Calculated properties

Compound & Space group & System & Method & Remark & Result \\
\hline
HfSnH₄ & #166 & - & AM05 & - & N(E) within ~0.4 eV of EF 0.241 states/eV per atom \\
C15 SrPt₂ & - & - & WC & doubtful & N(E) within ~0.4 eV of EF 0.560 states/eV per atom \\
Pt₃Pb₂TeS & #160 & - & SCAN & - & N(E) within ~0.4 eV of EF 0.273 states/eV per atom \\
NiPd & #164 & 4 + 4 superlattice & DFT (PBE) & - & N(E) within ~0.4 eV of EF 1.647 states/eV per atom; DOS spin polarization near EF -50.95 %; maximum atom-resolved spin moment 0.770 μ_B \\
FeW & #221 & 1 + 1 superlattice & DFT (PBEsol) & - & N(E) within ~0.4 eV of EF 0.969 states/eV per atom; DOS spin polarization near EF 42.41 %; maximum atom-resolved spin moment 1.695 μ_B; Drude plasma energy ħω_p averaged over directions 5.789 eV; mean ρ0 × λ over crystal directions 6.436 10⁻¹⁶ Ω m²; GH 62.42 GPa \\
Ti2HfSiS8 & Pmma & 2 + 2 superlattice & PW91 & - & N(E) within ~0.4 eV of EF 0.167 states/eV per atom \\
HfZrSeTe3 & P3m1 & 2 + 2 superlattice & PBE+D3(BJ) & - & N(E) within ~0.4 eV of EF 0.296 states/eV per atom \\
BaPd₂As₂ & #12 & - & revPBE & - & N(E) within ~0.4 eV of EF 0.474 states/eV per atom \\
A15 Nb₃Pt & #223 & - & DFT (PBEsol) & - & N(E) within ~0.4 eV of EF 1.085 states/eV per atom \\
WVSe2Te2 & P3m1 & - & vdW-DF-C09 & - & N(E) within ~0.4 eV of EF 0.339 states/eV per atom; DOS spin polarization near EF -24.64 %; maximum atom-resolved spin moment 0.880 μ_B \\
TaNbC₂ & #187 & - & MS2 & - & N(E) within ~0.4 eV of EF 0.737 states/eV per atom \\
Mg₃Sb₂As₄ & #215 & - & rVV10 & - & N(E) within ~0.4 eV of EF 0.274 states/eV per atom \\